First-principles data

* Al<sub>2</sub>O<sub>3</sub> on SiO<sub>2</sub> (both amorphous), O atom (bonded to 2 Si at 1.61 to 1.62 Å with an angle of 150°; 2.3 Å from the defect's centre; 6.5 Å into the amorphous SiO2 from the other interface) at an O vacancy (charge +1; spin moment 1 μB; 5.9 Å into the amorphous SiO2 from the interface) in a stack: HSE06 ΔSCF (remark: atoms' shifts narrowly missed their lab check; one small model of the interface; the mean of any spin-split line; includes this model's interface dipole) O 1s chemical shift from the average binding energy in the bulk-like region of the amorphous Al<sub>2</sub>O<sub>3</sub> in the absence of the defect 1.39 eV
* MgZnO<sub>2</sub> in space group Pmc2₁ doped to 1.3×10²¹ cm⁻³ with Ga on the Mg sublattice (6.25% of sites), ordered alloy phase, periodic dopants in the neutral charge state, undoped r2SCAN lattice vectors, spin-orbit effects omitted: HSE06 on r²SCAN geometries (remark: this method missed its lab check) calculated doping-induced band gap change between the host-like band edges -0.258 eV
* pristine (10-10) face of GaN, ordered monolayer of the sulfonic acid C8H18O3S (R-SO3H → RSO3* + H*, R = octyl, H* on a surface anion): rev-vdW-DF2 (remark: this kind of calculation missed its lab check) coverage Γ of lowest E per molecule (tested at 2.43, 3.04 and 4.06) 3.04 molecules/nm²
* monoclinic ZrO<sub>2</sub>, complex of N at the O position and C at the O position, charge 0, spin 1/2, on the O site with 4 Zr at a mean 2.21 Å and the O site with 3 Zr at a mean 2.09 Å, about C1 symmetry, nucleus: C with 1 N at 1.41 Å and 4 Zr at 2.13 to 2.46 Å, part of the defect, 1.41 Å from the atom with the most spin: PBEsol on HSE06 geometries (remark: this charge is never the stable one) isotropic ¹³C hyperfine coupling constant 4.06 MHz, axial component b of the carbon-13 hyperfine tensor (A∥ = a + 2b) 27.2 MHz, N↑ − N↓ in the atom's Voronoi cell 0.328 electrons
* cubic diamond (C), complex of a substitutional S dopant and a substitutional Mg dopant, charge -1, spin 1/2, about Cs symmetry, nucleus: Mg with 9 C at 1.80 to 2.34 Å and 1 S at 2.12 Å, part of the defect, 2.12 Å from the atom with the most spin: HSE06 hybrid DFT (remark: this charge is never the stable one; probably depends on the cell's size) ²⁵Mg nuclear quadrupole coupling constant 33.0 MHz, η<sub>Q</sub> 0.06, N↑ − N↓ in the atom's Voronoi cell 0.002 electrons, net p-electron spin within the atom's projector augmented-wave sphere -0.001 electrons, integrated d spin density inside the atomic PAW sphere 0.001 electrons
* a-GaZnO (Ga:Zn = 1:1), Ga atom (bonded to 5 O; 3.19 Å from the defect) at an O vacancy with one H 2.4 Å away (charge -1; as H on metal; the missing O was bonded to 1 Ga and 2 Zn; the metals nearest to the vacant site are Ga at 1.4 Å, Zn at 1.6 Å, Zn at 1.7 Å, Ga at 3.3 Å and Ga at 3.4 Å): LAK on r²SCAN geometries (remark: such values missed their lab check; a learned potential made the glass; metals trap two of the electrons) ⁷¹Ga QCC (C_Q) 19.3 MHz
* gaseous Rh(OMe), name: methoxorhodium: binary-encounter-Bethe (BEB) theory on G0W0 levels//ωB97X-D3(BJ) (remark: not checked against measurements) total EI cross section (50 eV) 12.5 Å², total EI cross section (70 eV) 13.1 Å², total EI cross section (100 eV) 12.8 Å², total EI cross section (200 eV) 10.5 Å², total EI cross section (500 eV) 6.30 Å², total EI cross section (1000 eV) 3.86 Å²
* rearranged form of amorphous HfO2 with F, then modified (O replaced by 2 F: 5.0 per nm²), recoil ejection of HfF5 from the surface, outward normal recoil on the HfF<sub>5</sub> moiety as a whole, bridging ligands shared with neighbours included, surface coordination 2 Hf-F/4 F-Hf, Hf 1.82 Å down from the highest atom, 1.19 nm² surface cell, 0 K: r2SCAN meta-GGA (remark: not checked against measurements; a learned potential made the glass) neutral HfF<sub>5</sub> removal energy at frozen geometry 14.46 eV
* Si–Si scission by NH<sub>2</sub>O⁻(aq) at SiHF-Si in a Si(100) cluster model (edge site, H-terminated Si10 cage), 3 additional explicit H₂O, etchant at 1 mol L⁻¹, associative reaction path: ωB97M-V/SMD//B3LYP-D4 (remark: this method missed its lab check; another path, with a much lower barrier, may be taken instead) Gibbs energy of activation at 25 °C taken as the largest increase from the reactants or any preceding minimum 54.0 kJ mol⁻¹, log10 of the Eyring rate constant per bond (s⁻¹) at 25 °C and 1 M etchant 3.3
* Ge–O bond cleavage by aqueous F⁻ in Ge(OH)<sub>3</sub>-OSiH<sub>3</sub> (a cluster model of SiGe oxide), 4 additional explicit H₂O, etchant at 1 mol L⁻¹, associative reaction path: LC-ωPBE-D3(BJ)/SMD//B3LYP-D4 (remark: this method missed its lab check) ΔG(separated reactants → reactant complex) at 25 °C 12.2 kJ mol⁻¹, free energy of the Ge–F bond-forming transition state TS1 relative to the isolated reactants at 25 °C 31.5 kJ mol⁻¹, ΔG(INT) vs. separated reactants (adduct, 25 °C) 6.7 kJ mol⁻¹, relative free energy of TS2 at 25 °C (Ge-O cleavage, separated reactants taken as zero) 61.6 kJ mol⁻¹, Gibbs free energy change from the separated reactants to the product complex at 25 °C 15.8 kJ mol⁻¹
* Ru(C6H6)(chd) adsorbed on Al-terminated RuAl(100) precovered with 16.1 H per nm², 1.61 nm² cell, chd: 1,3-cyclohexadiene: rev-vdW-DF2 (remark: this method missed its lab check on clean surfaces; it binds differently on the clean surface) adsorption energy relative to that on the clean surface (positive = destabilized) -1.09 eV
* polar Pca2₁ phase of ZrO<sub>2</sub> with 6.25 cat.% Sc and Cl on 3.12% of anion sites, cell and ions relaxed to zero stress, single Zr<sub>30</sub>Sc<sub>2</sub>O<sub>62</sub>Cl<sub>2</sub> SQS cell: DFT-LDA tr(ε^S)/3 (static, relative) 24.9, long-axis (a) static dielectric constant, strain-clamped 21.8, low-frequency dielectric constant along [010], clamped cell 26.5, static dielectric tensor component ε<sub>33</sub> at fixed strain, with 3 along the polar axis c 26.5
* α-cristobalite SiO2(101) with 4.9 single silanols per nm², band of the symmetric C-H stretch of CH3 bonded to Si (3 modes per cell) at the reacting site before the step O-SiMe3* + HfCl4 → O-HfCl3* + SiMe3Cl (earlier: SiMe3(NMe2) binds at O-H and loses NMe2 as HNMe2), 1.6 nm² cell: r²SCAN+rVV10 mean bond length ⟨r⟩ of the stretching bonds 1.095 Å, longitudinal interatomic force constant (Cartesian IFC) of the bond 30.0 eV/Å²
* step Ir(acac)3* → Ir(CH<sub>3</sub>C(O)CC(CH<sub>3</sub>)O)(acac)2* + H* on the (211) face of iridium precovered by 5.5 NH adsorbates per nm², 1.82 nm² cell, acac: acetylacetonate: harmonic transition-state theory on rev-vdW-DF2 (remark: this method missed its lab check on clean surfaces' barriers; the layer rearranges into a higher form than its reference, and a lower one may exist; the search may have missed a lower arrangement of the layer; any barrier to entering the layer is left out; may be too fast, as any rise to the separated fragments isn't counted) log10 of the reactive sticking probability at 300 °C, assuming no blocking by the layer -3.6
* 4H-SiC:Pb (P63mc, 1.56% of C sites, [Pb] = 7.6×10²⁰ cm⁻³), ordered array of neutral impurities on hexagonal (h) sites, 4 nearest-neighbor Si, pure host's r2SCAN lattice, local symmetry 3m, spin-orbit coupling neglected: HSE06 on r²SCAN geometries (remark: not checked against measurements; another form is close in energy, and other methods may prefer it) rms electron–defect scattering matrix element of the dopant multiplied by supercell volume Ω, for q = 1.18 Å⁻¹ at 0.00 eV from the conduction band edge 100 eV Å³
* isolated Ag adatom at the B-type step (triangular microfacet) on Re(0001): RPBE (remark: the same calculation in r2SCAN+rVV10 missed its lab check on metal adatoms) adsorption energy of the adatom attached to the step from the lower terrace, free-atom reference (negative = bound) -2.355 eV
* the gas-phase ion-pair formation e⁻ + FeCl(CO)3 → FeCl(CO)2⁻ + CO⁺ + e⁻: CCSD(T)//ωB97X-D3(BJ) (remark: not checked against measurements; some of this molecule's thresholds have a large triples correction; a ground state's spin is unsure) thermodynamic threshold energy at 0 K 12.75 eV
* a-GaZnO (Ga:Zn = 1:2), Zn atom (bonded to 4 O; 3.03 Å from the defect) at interstitial H (charge -1; as a hydroxyl; nearest metals Ga at 2.3 Å, Zn at 2.4 Å, Zn at 2.6 Å, Zn at 2.7 Å and Zn at 3.0 Å): LAK on r²SCAN geometries (remark: such values missed their lab check; a learned potential made the glass; metals trap two of the electrons, and in HSE06 such forms are almost never as stable as charge +1; includes a lasting rearrangement of the glass) zinc-67 quadrupolar coupling C_Q -16.1 MHz
* a-In–Ga–Zn–O with cation ratio In:Ga:Zn = 3:1:1, O atom (bonded to 1 In and 2 Zn; 3.04 Å from the defect) at interstitial H (charge +1; as a hydroxyl; nearest metals In at 2.6 Å, In at 2.6 Å, In at 2.6 Å, Ga at 2.7 Å and In at 2.8 Å): LAK on r²SCAN geometries (remark: such values missed their lab check; a learned potential made the glass; includes a lasting rearrangement of the glass) nuclear quadrupole coupling constant C_Q of ¹⁷O 5.10 MHz
* interstitial Cl near the interface of HfO2/SiO2 on Si(001) (model 2), 1.7 Å into the amorphous SiO2 from interface 4, the lower (001) face of Si against SiO2, bonded to 1 Si at charge +1, bonded to 1 Hf + 1 Si at charge -1: HSE06 hybrid DFT (remark: one site in one model; its rebonding leaves an atom further out short of a bond; not converged with the cell's size; its depth differs with its charge; this method missed its lab check) effective electron correlation energy, U_eff, of the defect in charge state 0 0.54 eV
* a-InZnO (In:Zn = 1:2), O atom (bonded to 2 In and 2 Zn; 2.15 Å from the defect) at an O vacancy (charge +2; the missing O was bonded to 1 In and 3 Zn; nearest metals Zn at 2.0 Å, Zn at 2.1 Å, Zn at 2.5 Å, In at 2.8 Å and In at 2.9 Å): r2SCAN meta-GGA (remark: such values missed their lab check; a learned potential made the glass; includes a lasting rearrangement of the glass) nuclear quadrupole coupling constant C_Q of ¹⁷O 3.01 MHz, asymmetry parameter η of the electric field gradient tensor 0.38
* AlAs, complex of Te at the As position and Be at the Al position, charge 0, atom: Al with 3 As at 2.44 Å and 1 Te at 2.67 Å, 2.7 Å from the defect: PBEsol ΔSCF on r²SCAN geometries (remark: such values missed their lab check, which had only other elements; one k-point can split like atoms by about 0.3 eV) Al 2p core-level shift relative to the perfect crystal 0.22 eV
* δ-ZnCl<sub>2</sub>(100) surface, ligand transfer Cl* + Hacac → acac* + HCl, which hands acac to a top Zn atom (originally bonded to 4 Cl), cell area 1.82 nm²: HSE06-D3(BJ)//r²SCAN+rVV10 (remark: not checked against measurements; the product has a lower form) overall reaction energy, separated reactants to separated products 0.91 eV, E<sub>des</sub> of the gaseous product 0.32 eV
* amorphous In-Ga-Zn oxide (In:Ga:Zn = 4:1:1), In atom (bonded to 5 O at 2.04 to 2.43 Å), defect-free, quenched sample 6: r2SCAN meta-GGA (remark: such values missed their lab check, which had only other elements; a learned potential made the glass) ¹¹⁵In NQCC (C_Q) -296 MHz, asymmetry parameter η of the electric field gradient tensor 0.54
* sinoite (Si<sub>2</sub>N<sub>2</sub>O), complex of a N-on-O antisite defect and B at the Si position, most stable geometry for each charge state: HSE06 hybrid DFT (remark: not checked against measurements) (1−/0) level relative to the valence band maximum 1.84 eV, ∂(ε(0/-1) − E<sub>VBM</sub>)/∂P 11 meV/GPa, pressure coefficient of E<sub>C</sub> − ε(0/-1) 47 meV/GPa
* a-In–Ga–Zn–O with cation ratio In:Ga:Zn = 4:2:3, In atom (with a share of the trapped electrons; neighbours O at 2.08, 2.15 and 2.16 Å; nearest metal In at 2.83 Å; 4.87 Å from the defect) at interstitial H (charge -1; as a hydroxyl; nearest metals Zn at 2.4 Å, In at 2.7 Å, In at 2.8 Å, In at 2.8 Å and Ga at 3.4 Å): LAK on r²SCAN geometries (remark: such values missed their lab check, which had only other elements; a learned potential made the glass; it may ionize in a larger cell; metals trap two of the electrons, and in HSE06 such forms are almost never as stable as charge +1; includes a lasting rearrangement of the glass) ¹¹⁵In NQCC (C_Q) 285 MHz, asymmetry parameter η of the electric field gradient tensor 0.84
* dissociation of adsorbed BH<sub>3</sub> to adsorbed BH<sub>2</sub> and H on Mo(321) with 1.8 preadsorbed acetylacetonate ligands per nm², 1.67 nm² cell, acac: acetylacetonate: harmonic transition-state theory on optB88-vdW//rev-vdW-DF2 (remark: the same calculation in rev-vdW-DF2 missed its lab check on clean surfaces' barriers; the layer has a lower arrangement that the search missed; any barrier to entering the layer is left out) log10 of the reactive sticking probability at 300 °C, assuming no blocking by the layer 0.0
* a-In–Ga–Zn–O with cation ratio In:Ga:Zn = 3:2:1, O atom (bonded to 3 In and 1 Ga; to 2 In and 1 Ga without the defect; 2.60 Å from the defect) at an O vacancy holding one H (charge -1; as H on metal; the missing O was bonded to 2 In and 1 Ga; nearest metals Ga at 1.7 Å, In at 1.8 Å, In at 2.2 Å, Ga at 3.1 Å and Ga at 3.4 Å): r2SCAN meta-GGA (remark: such values missed their lab check; a learned potential made the glass; it may ionize in a larger cell; metals trap two of the electrons, and in HSE06 such forms are almost never as stable as charge +1) nuclear quadrupole coupling constant C_Q of ¹⁷O 3.52 MHz, asymmetry parameter η of the electric field gradient tensor 0.50
* AlCl2I/Ni2Al3(10-11) (Al-terminated): optB88-vdW//rev-vdW-DF2 (remark: the same calculation in rev-vdW-DF2 missed its lab check) adsorption energy E<sub>ads</sub> (negative = bound) -2.79 eV, formation energy taking Al(s), HCl(g), HI(g) and H<sub>2</sub>(g) as the reference states -5.96 eV
* the gas-phase dissociation SnH3(hmds)⁺ → SnH2(hmds) + H⁺, hmds: bis(trimethylsilyl)amido: ωB97M-V//ωB97X-D3(BJ) (remark: not checked against measurements) dissociation energy (T = 0 K) 8.63 eV
* a-InGaZnO<sub>4</sub> with 6.9 surface OH sites per nm², gain peak (mostly the O-H stretch of hydrogen-bonded OH bonded to Ga and In) in the infrared difference spectrum (after less before, reacting groups only, field normal to the surface, 20 cm-1 line width) of the step O-SiH2(NEt2)* + H2O → O-SiH2(OH)* + HNEt2 (earlier: SiH2(NEt2)2 binds at O-H and loses NEt2 as HNEt2), simulation cell of 1.2 nm²: r²SCAN+rVV10 (remark: such values missed their lab check in r2SCAN+rVV10; one small patch, and a learned potential made the glass; the product may have lower forms) harmonic frequency 3219 cm^-1
* AlH(CH<sub>3</sub>)<sub>2</sub>* ⟶ AlH(CH<sub>3</sub>)* + CH<sub>3</sub>* on Al/Rh-terminated RhAl(110) with an F areal density of 11.9 atoms per nm², A = 1.01 nm²: optB88-vdW//rev-vdW-DF2 (remark: the same calculation in rev-vdW-DF2 missed its lab check on clean surfaces' barriers; the layer has a lower arrangement that the search missed; the surface itself rearranges; may include a further rebuilding of the surface) apparent activation energy relative to the gas-phase reactant -2.79 eV